Simulation summary

Co3 Ta1 (Fmmm, #69) / PBEsol+DMFT / largest persistent d-electron local moment in the paramagnet: 0.442 μB / maximum instantaneous local moment of a d shell: 1.492 μB / effective mass enhancement: 1.689
Ca1 Cu1 O2 (P4/mmm, #123), (110)-plane biaxial strain: -1.6% / PBEsol+DMFT / largest persistent d-electron local moment in the paramagnet: 0.224 μB / maximum instantaneous local moment of a d shell: 0.790 μB / effective mass enhancement: 2.012
Fe3Ge (Fm-3m) / PBEsol+DMFT / largest persistent d-electron local moment in the paramagnet: 2.402 μB / maximum instantaneous local moment of a d shell: 2.646 μB
Co2FeAl (Fm-3m), -1.2% uniaxial strain along [001] / PBEsol+DMFT / largest persistent d-electron local moment in the paramagnet: 2.543 μB / maximum instantaneous local moment of a d shell: 2.761 μB
C1 N5 Ta4 Ti2 (P3m1, #156) / PBEsol+DMFT / largest persistent d-electron local moment in the paramagnet: 0.246 μB / maximum instantaneous local moment of a d shell: 1.458 μB / effective mass enhancement: 1.198
gamma-molybdenum monocarbide, (0001)-plane biaxial strain: -2% / PBEsol+DMFT / largest persistent d-electron local moment in the paramagnet: 0.000 μB / maximum instantaneous local moment of a d shell: 1.700 μB / effective mass enhancement: 1.056
Mn2 Pt1 W1 (P4/mmm, #123), ε_[110] = +1.6%, uniaxial / PBEsol+DMFT / largest persistent d-electron local moment in the paramagnet: 1.081 μB / maximum instantaneous local moment of a d shell: 2.247 μB / effective mass enhancement: 2.358
Cr4 N1 (Cmmm, #65) / PBEsol+DMFT / largest persistent d-electron local moment in the paramagnet: 0.505 μB / maximum instantaneous local moment of a d shell: 2.125 μB / effective mass enhancement: 1.513
La6MnZnN2 (I4/mmm), -1.2% biaxial strain in the (110) plane / PBEsol+DMFT / largest persistent d-electron local moment in the paramagnet: 3.655 μB / maximum instantaneous local moment of a d shell: 3.766 μB
Al1 Fe2 Ge1 (Fm-3m, #225) / PBEsol+DMFT / largest persistent d-electron local moment in the paramagnet: 0.258 μB / maximum instantaneous local moment of a d shell: 1.637 μB / effective mass enhancement: 1.425
Au1 Ni7 (Fm-3m, #225) / PBEsol+DMFT / largest persistent d-electron local moment in the paramagnet: 0.410 μB / maximum instantaneous local moment of a d shell: 1.043 μB / effective mass enhancement: 2.550
Lu1 Pd2 Sb2 Zr1 (P-3m1, #164) / PBEsol+DMFT / largest persistent d-electron local moment in the paramagnet: 0.003 μB / maximum instantaneous local moment of a d shell: 0.706 μB / effective mass enhancement: 1.008
As2 Ba1 Ru1 (R-3m, #166) / PBEsol+DMFT / largest persistent d-electron local moment in the paramagnet: 0.132 μB / maximum instantaneous local moment of a d shell: 1.461 μB / effective mass enhancement: 1.131
Hf2Ti2O (P4/mmm), +2% uniaxial strain along [110], other dimensions held / PBEsol+DMFT / largest persistent d-electron local moment in the paramagnet: 0.155 μB / maximum instantaneous local moment of a d shell: 1.603 μB / effective mass enhancement: 1.138
CrN (P63mc), on the lattice of MoN / PBEsol+DMFT / largest persistent d-electron local moment in the paramagnet: 1.345 μB / maximum instantaneous local moment of a d shell: 2.298 μB / effective mass enhancement: 2.057
Ni2SiO4 (Fd-3m), +3% biaxial strain in the (111) plane, other dimensions held / PBEsol+DMFT / largest persistent d-electron local moment in the paramagnet: 1.894 μB / maximum instantaneous local moment of a d shell: 1.923 μB
MnRh2Ga (Fm-3m), +1.5% uniaxial strain along [001] / PBEsol+DMFT / largest persistent d-electron local moment in the paramagnet: 3.891 μB / maximum instantaneous local moment of a d shell: 4.009 μB
Co1 Ga2 (P4/mmm, #123) / PBEsol+DMFT / largest persistent d-electron local moment in the paramagnet: 0.129 μB / maximum instantaneous local moment of a d shell: 1.367 μB / effective mass enhancement: 1.251
Co1 Ir1 Nb2 Si4 Zr2 (C222, #21) / PBEsol+DMFT / largest persistent d-electron local moment in the paramagnet: 0.534 μB / maximum instantaneous local moment of a d shell: 1.729 μB / effective mass enhancement: 1.290
Mo1 Pt1 (Amm2, #38) / PBEsol+DMFT / largest persistent d-electron local moment in the paramagnet: 0.123 μB / maximum instantaneous local moment of a d shell: 1.781 μB / effective mass enhancement: 1.096
Ir1 Ni1 Si2 Zr1 (I-4m2, #119) / PBEsol+DMFT / largest persistent d-electron local moment in the paramagnet: 0.088 μB / maximum instantaneous local moment of a d shell: 1.000 μB / effective mass enhancement: 1.100
L10 MnPd (P4/mmm), +2% uniaxial strain along [001] / PBEsol+DMFT / largest persistent d-electron local moment in the paramagnet: 3.964 μB / maximum instantaneous local moment of a d shell: 4.047 μB
Ba1 Mo1 O6 Sb1 (P312, #149) / PBEsol+DMFT / largest persistent d-electron local moment in the paramagnet: 0.665 μB / maximum instantaneous local moment of a d shell: 1.621 μB
La1 Ni1 Pt1 (Imma, #74) / PBEsol+DMFT / largest persistent d-electron local moment in the paramagnet: 0.075 μB / maximum instantaneous local moment of a d shell: 1.031 μB / effective mass enhancement: 1.261